Calculated properties

r²SCAN predicts that InGaZnO₄ (R3m) doped with antimony to 7.7×10²⁰ atoms/cm³ (6.25% of the gallium sites) (non-SOC calculation, crystal with distinct Ga and Zn layers, ordered array of charge-neutral dopants, undoped lattice constants from r2SCAN) (remark: not checked against measurements) has a calculated Eg (undoped host) of 1.746 eV and a calculated gap between occupied and unoccupied bands of the doped supercell at the sampled k-points of 0.794 eV.

LAK on r²SCAN geometries predicts that Si₃Ge:Al (P-4m2, [Al] = 3.8×10²⁰ cm⁻³, 3.12% of Ge sites) (chemically ordered alloy, periodic neutral impurities, r2SCAN lattice of the undoped host, spin-orbit coupling neglected) (remark: not checked against measurements) has a calculated Eg (undoped host) of 0.928 eV.

TASK on r²SCAN geometries predicts that InP (F-43m) at a substitutional S doping level of 7.3×10²⁰ cm⁻³ (P-site dopant fraction x = 3.7%) (ordered doping with neutral centers, lattice parameters constrained to undoped r2SCAN+rVV10 values, excluding spin-orbit coupling) (remark: not checked against measurements) has a calculated Eg (undoped host) of 1.814 eV.

TASK on r²SCAN geometries predicts that SnO₂ (tetragonal, P42/mnm) with 6.25% Sb occupancy of the Sn site (1.7×10²¹ cm⁻³) (regularly spaced neutral dopants, constrained to the pristine r2SCAN cell, no SO coupling) (remark: not checked against measurements) has a calculated Eg (undoped host) of 2.658 eV.

TASK on r²SCAN geometries predicts that Nb-doped ZnO (P63mc, 2.08% of Zn sites substituted, 8.8×10²⁰ cm⁻³) (periodic array of neutral dopants, at the undoped r2SCAN lattice, site symmetry m, no spin-orbit coupling) (remark: not checked against measurements) has a calculated Eg (undoped host) of 2.066 eV.

r²SCAN predicts that antimony-doped R3m InGaZnO₄ with a dopant concentration of 3.1×10²¹ cm⁻³ (25% of the indium sites) (non-SOC calculation, crystal with distinct Ga and Zn layers, ordered array of charge-neutral dopants, undoped lattice constants from r2SCAN) (remark: not checked against measurements) has a calculated Eg (undoped host) of 1.748 eV and a calculated gap between occupied and unoccupied bands of the doped supercell at the sampled k-points of 1.001 eV.

r²SCAN gives 3C-SiC (F-43m) with N on 3.7% of the Si sites (1.8×10²¹ cm⁻³) (periodic array of neutral dopants, at the undoped r2SCAN lattice, site symmetry 3m, no spin-orbit coupling) (remark: not checked against measurements) a calculated Eg (undoped host) of 1.720 eV and a calculated gap between occupied and unoccupied bands of the doped supercell at the sampled k-points of 0.173 eV.

TASK on r²SCAN geometries gives 4H-SiC (P63mc) with Ga on 1.56% of the C sites (7.6×10²⁰ cm⁻³) (periodic array of neutral dopants, site beside 4 Si (hexagonal), at the undoped r2SCAN lattice, site symmetry 3m, no spin-orbit coupling) (remark: not checked against measurements) a calculated Eg (undoped host) of 2.955 eV.

LAK on r²SCAN geometries gives ZnO (P63mc) with Se on 6.25% of the O sites (2.6×10²¹ cm⁻³) (periodic array of neutral dopants, at the undoped r2SCAN lattice, no spin-orbit coupling) (remark: not checked against measurements) a calculated Eg (undoped host) of 1.464 eV and a calculated gap between occupied and unoccupied bands of the doped supercell at the sampled k-points of 1.022 eV.

r²SCAN gives InAs (F-43m) at a substitutional Zn doping level of 6.6×10²⁰ cm⁻³ (In-site dopant fraction x = 3.7%) (ordered doping with neutral centers, lattice parameters constrained to undoped r2SCAN+rVV10 values, excluding spin-orbit coupling) (remark: not checked against measurements) a calculated Eg (undoped host) of 0.134 eV.

TASK on r²SCAN geometries gives bulk SiGe (F-43m) in which Ga substitutes for 6.25% of the Ge (N_Ga = 1.5×10²¹ cm⁻³) (chemically ordered alloy, periodic neutral impurities, r2SCAN lattice of the undoped host, spin-orbit coupling neglected) (remark: not checked against measurements) a calculated Eg (undoped host) of 1.106 eV.

LAK on r²SCAN geometries predicts that GaN (P63mc) with Se on 6.25% of the N sites (2.7×10²¹ cm⁻³) (periodic array of neutral dopants, at the undoped r2SCAN lattice, no spin-orbit coupling) (remark: not checked against measurements) has a calculated Eg (undoped host) of 2.704 eV.

TASK on r²SCAN geometries gives Si3Ge (P-4m2) with Bi on 2.08% of the Ge sites (2.5×10²⁰ cm⁻³) (ordered alloy, periodic array of neutral dopants, at the undoped r2SCAN lattice, no spin-orbit coupling) (remark: not checked against measurements) a calculated Eg (undoped host) of 0.756 eV.

r²SCAN gives Sb-doped 3C-SiC (F-43m) with 3.7% of the C sites substituted (1.8×10²¹ cm⁻³) (regularly spaced neutral dopants, constrained to the pristine r2SCAN cell, no SO coupling) (remark: not checked against measurements) a calculated Eg (undoped host) of 1.720 eV.

LAK on r²SCAN geometries gives Ge-doped 3C-SiC (F-43m) with 3.12% of the Si sites substituted (1.5×10²¹ cm⁻³) (regularly spaced neutral dopants, constrained to the pristine r2SCAN cell, no SO coupling) (remark: not checked against measurements) a calculated Eg (undoped host) of 2.134 eV and a calculated gap between occupied and unoccupied bands of the doped supercell at the sampled k-points of 2.142 eV.

LAK on r²SCAN geometries gives GaAs (F-43m) at a substitutional Bi doping level of 6.9×10²⁰ cm⁻³ (As-site dopant fraction x = 3.12%) (regularly spaced neutral dopants, constrained to the pristine r2SCAN cell, no SO coupling) (remark: not checked against measurements) a calculated Eg (undoped host) of 1.414 eV and a calculated gap between occupied and unoccupied bands of the doped supercell at the sampled k-points of 1.320 eV.

TASK on r²SCAN geometries gives SiGe (F-43m) at a substitutional N doping level of 8.7×10²⁰ cm⁻³ (Ge-site dopant fraction x = 3.7%) (periodically doped ordered alloy, neutral dopants in the 3m-symmetric configuration, cell held at the pristine r2SCAN size and shape, no spin-orbit interaction) (remark: not checked against measurements) a calculated Eg (undoped host) of 1.106 eV.

TASK on r²SCAN geometries predicts that Si-substituted ZnO (P63mc, Zn-site dopant fraction 2.78%, dopant concentration 1.2×10²¹ cm⁻³) (regularly spaced neutral dopants, constrained to the pristine r2SCAN cell, no SO coupling) (remark: not checked against measurements) has a calculated Eg (undoped host) of 2.069 eV.

r²SCAN gives 3C-SiC (F-43m) with Sb on 3.7% of the Si sites (1.8×10²¹ cm⁻³) (periodic array of neutral dopants, at the undoped r2SCAN lattice, no spin-orbit coupling) (remark: not checked against measurements) a calculated Eg (undoped host) of 1.720 eV.

r²SCAN predicts that thallium-doped R3m InGaZnO₄ with a dopant concentration of 1.4×10²¹ cm⁻³ (11.1% of the gallium sites) (non-SOC calculation, crystal with distinct Ga and Zn layers, ordered array of charge-neutral dopants, undoped lattice constants from r2SCAN) (remark: not checked against measurements) has a calculated Eg (undoped host) of 1.749 eV and a calculated gap between occupied and unoccupied bands of the doped supercell at the sampled k-points of 1.556 eV.

r²SCAN gives calcium-doped R3m InGaZnO₄ with a dopant concentration of 1.4×10²¹ cm⁻³ (11.1% of the zinc sites) (non-SOC calculation, crystal with distinct Ga and Zn layers, ordered array of charge-neutral dopants, undoped lattice constants from r2SCAN) (remark: not checked against measurements) a calculated Eg (undoped host) of 1.749 eV and a calculated gap between occupied and unoccupied bands of the doped supercell at the sampled k-points of 1.903 eV.

LAK on r²SCAN geometries gives 4H-SiC (P63mc) with Ga on 1.56% of the Si sites (7.6×10²⁰ cm⁻³) (periodic array of neutral dopants, site beside 4 C (hexagonal), at the undoped r2SCAN lattice, site symmetry 3m, no spin-orbit coupling) (remark: not checked against measurements) a calculated Eg (undoped host) of 3.008 eV.

TASK on r²SCAN geometries gives β-phase Ga₂O₃ (C2/m) doped on Ga sites to Si/(Si + Ga) = 1.67 at.% (6.3×10²⁰ Si atoms/cm³) (r2SCAN cell dimensions of the dopant-free crystal, periodic neutral dopants on 4-coordinate sites with O ligands, spin-orbit effects excluded) (remark: not checked against measurements) a calculated Eg (undoped host) of 4.060 eV.

TASK on r²SCAN geometries gives beta-Ga₂O₃ (C2/m) containing 1.6×10²¹ indium atoms per cubic centimeter in place of 4.17% of its gallium atoms (periodic supercell, dopant charge state q = 0, site next to 6 O, undoped r2SCAN cell parameters, site point group m, SOC not included) (remark: not checked against measurements) a calculated Eg (undoped host) of 4.058 eV and a calculated gap between occupied and unoccupied bands of the doped supercell at the sampled k-points of 4.082 eV.

r²SCAN predicts that GaAs (F-43m) at a substitutional Se doping level of 6.9×10²⁰ cm⁻³ (As-site dopant fraction x = 3.12%) (regularly spaced neutral dopants, constrained to the pristine r2SCAN cell, no SO coupling) (remark: not checked against measurements) has a calculated Eg (undoped host) of 0.926 eV.

HSE06 on r²SCAN geometries predicts that In2O3 (Ia-3) with Al on 6.25% of the In sites (1.9×10²¹ cm⁻³) (periodic array of neutral dopants, site beside 6 O, at the undoped r2SCAN lattice, site symmetry -3, no spin-orbit coupling) (remark: not checked against measurements) has a calculated Eg (undoped host) of 2.587 eV.

HSE06 on r²SCAN geometries gives Ge (Fd-3m) with Si on 1.85% of the Ge sites (8.1×10²⁰ cm⁻³) (periodic array of neutral dopants, at the undoped r2SCAN lattice, no spin-orbit coupling, conduction band edge taken at L) (remark: not checked against measurements; the band edge that is followed isn't the host's outermost in this method) a calculated Eg (undoped host) of 0.752 eV.

LAK on r²SCAN geometries predicts that In₂O₃ (Ia-3) at a substitutional Y doping level of 1.9×10²¹/cm³ (6.25% of In positions) (periodically repeated neutral dopants, site with 6 O neighbors and point symmetry 2, r2SCAN lattice constants of the pristine host, no SOC) (remark: not checked against measurements) has a calculated Eg (undoped host) of 1.915 eV.

TASK on r²SCAN geometries predicts that aluminum-doped 3C-SiC (F-43m) with [Al_Si] = 7.6×10²⁰ cm⁻³ (1.56% of that sublattice) (regularly spaced neutral dopants, constrained to the pristine r2SCAN cell, no SO coupling) (remark: not checked against measurements) has a calculated Eg (undoped host) of 1.990 eV.

r²SCAN gives InGaZnO4 (R3m) with Zr on 6.25% of the Zn sites (7.7×10²⁰ cm⁻³) (crystal with Ga and Zn in separate layers, periodic array of neutral dopants, at the undoped r2SCAN lattice, no spin-orbit coupling) (remark: not checked against measurements) a calculated Eg (undoped host) of 1.746 eV.

HSE06 on r²SCAN geometries gives Zn-substituted GaN (P63mc, Ga-site dopant fraction 6.25%, dopant concentration 2.7×10²¹ cm⁻³) (regularly spaced neutral dopants, constrained to the pristine r2SCAN cell, no SO coupling) (remark: not checked against measurements) a calculated Eg (undoped host) of 3.199 eV.

LAK on r²SCAN geometries predicts that GaAs (F-43m) at a substitutional S doping level of 6.9×10²⁰ cm⁻³ (As-site dopant fraction x = 3.12%) (regularly spaced neutral dopants, constrained to the pristine r2SCAN cell, no SO coupling) (remark: not checked against measurements) has a calculated Eg (undoped host) of 1.414 eV.